Calculated properties

* IrO2 (P42/mnm), Pt migration by the vacancy mechanism, on Ir's site, paired with a vacancy of Ir, rich limits set by the pure elements or spontaneous vacancies, ignoring other compounds: PBEsol on r2SCAN geometries (remark: the same calculation in r2SCAN missed its lab check; a structure wasn't relaxed in its final electronic state; diffusion in real samples may be far faster) activation energy of diffusion with equilibrium vacancies (Ir-rich) 7.59 eV, activation energy of diffusion with equilibrium vacancies (O-rich) 4.93 eV
* O vacancy near the Al2O3/In-terminated InAs(001) interface, 0.4 Å into the amorphous Al2O3 from interface 1, the upper cation-terminated (001) face of InAs against Al2O3, total charge +1, reaction: H in the O vacancy → the vacancy + H on a nearby anion: r²SCAN (remark: one path at one site in one model; an end point may not be fully relaxed; may include a change elsewhere in the stack; only H's modes are counted; not checked against measurements) zero-point correction to the forward barrier (with hydrogen) -0.033 eV, zero-point correction to the forward barrier (with deuterium) -0.023 eV, zero-point correction to the reverse barrier (with hydrogen) -0.216 eV, zero-point correction to the reverse barrier (with deuterium) -0.153 eV, zero-point correction to the reaction energy (with hydrogen) 0.183 eV, zero-point correction to the reaction energy (with deuterium) 0.130 eV
* Si3N4 on (111) silicon, Si atom (bonded to 4 N at 1.71 to 1.76 Å; 3.2 Å from the defect's centre; 4.7 Å into the amorphous Si3N4 from the interface) at an N vacancy (charge +1; 3.6 Å into the amorphous Si3N4 from the interface) in a stack: r2SCAN ΔSCF on HSE06 geometries (remark: atoms' shifts narrowly missed their lab check; one small model of the interface; atoms move off their sites; the frozen core made Si's shifts 12% too large in test molecules) core-level Si 2p binding-energy shift (relative to the same atom without the defect) 0.55 eV
* amorphous In-Zn oxide (In:Zn = 1:5), O atom (bonded to 4 Zn; 3.05 Å from the defect) at an O vacancy (charge +2; the missing O was bonded to 4 Zn; nearest metals Zn at 2.2 Å, Zn at 2.2 Å, Zn at 2.3 Å, Zn at 2.6 Å and In at 2.9 Å): r²SCAN (remark: not checked against measurements; a learned potential made the glass; without the cell's charged background, about 0.2 eV higher per unit of positive charge; with the core hole its sign may differ) initial-state O 1s binding-energy shift (relative to its element's mean in the defect-free film) -0.09 eV, initial-state O 1s binding-energy shift (relative to the same atom without the defect) 0.26 eV
* monoclinic hafnium oxide, Al dopant on a Hf site neighboring a W dopant on a Hf site, charge -1, spin 1, about C1 symmetry, nucleus: O with 2 Hf at 2.04 to 2.11 Å and 1 W at 2.08 Å, 2.08 Å from the atom with the most spin: r2SCAN on HSE06 geometries (remark: in a test radical the isotropic part was over 25% off the all-electron value) isotropic ¹⁷O hyperfine coupling a -2.65 MHz, axial ¹⁷O hyperfine coupling b (A∥ = a + 2b) -2.86 MHz
* hydroxylated (-111) face of monoclinic-phase ZrO2 bearing 4.5 bridging OH groups per square nanometer, C atom (in C4H13HfN2O; bonded to 3 H and N; one of 4 alike) of the adsorbed product of the step O-Hf(NMe2)3* + H2O → O-Hf(NMe2)2(OH)* + HNMe2 (earlier: Hf(NMe2)4 binds at O-H and loses NMe2 as HNMe2), coverage 0.75 per nm²: PBEsol ΔSCF on r2SCAN+rVV10 geometries (remark: not checked against measurements; the product may have lower forms) core-level C 1s binding-energy shift (relative to C bonded to 3 H and N in gaseous Hf(NMe2)4, a mean over 8 such atoms) -0.87 eV
* clean copper (110) surface, ordered monolayer of the carboxylic acid C11H5F17O2 (R-COOH → RCOO* + ½ H2, R = 1H,1H,2H,2H-perfluorodecyl), 3.72 molecules per nm², 2 per cell: r2SCAN+rVV10 on rev-vdW-DF2 geometries (remark: not checked against measurements; a thicker slab binds a little more weakly) reaction energy per molecule (from the uncoated surface and the gas, negative if favourable) -2.19 eV
* hydroxylated h-La2O3(0001) with 10.0 OH nm⁻², F atom (bonded to La of the surface; accepting 3 H bonds from O) of reacted XeF2 (split into Xe (with no bond to the surface) and 2 × F (on La)), coverage 0.83 per nm²: r2SCAN ΔSCF on r2SCAN+rVV10 geometries (remark: not checked against measurements; one of several forms of this termination; the surface is metastable, as it has a lower form; other products may be lower; a little less sure, as it converged slowly) core-level F 1s binding-energy shift (relative to F bonded to Xe in gaseous XeF2) -4.78 eV, final-state (screening) part of the F 1s shift (relative to F bonded to Xe in gaseous XeF2) -0.99 eV